HSE06 gives Na$_{4}$Zn$_{3}$S$_{5}$ (Pnma, orthorhombic) a calculated band gap of 3.21 eV.
r2SCAN predicts that Na2AuSn3 (P63/mmc) has a calculated band gap of 0.00 eV.
HSE06 predicts that Sr$_{2}$Bi$_{2}$S$_{5}$ (P-3m1, trigonal) has a calculated band gap of 1.67 eV.
HSE06 gives Al$_{2}$V$_{4}$O$_{9}$ (P-3c1, trigonal) a calculated band gap of 2.18 eV.
r²SCANh gives TlBiO$_{3}$ (R3c, rhombohedral) a calculated band gap of 2.76 eV.
HSE06 gives RbIO2F2 (Pca21) a calculated band gap of 5.56 eV.
r²SCAN+rVV10 predicts that 8H-SiC has a calculated band gap of 2.10 eV. In the lab, it shows a band gap of 2.86 eV (8H, indirect, exciton gap).
HSE06 predicts that Ca$_{6}$Al$_{7}$O$_{16}$F (I-42d, tetragonal) has a calculated band gap of 5.45 eV.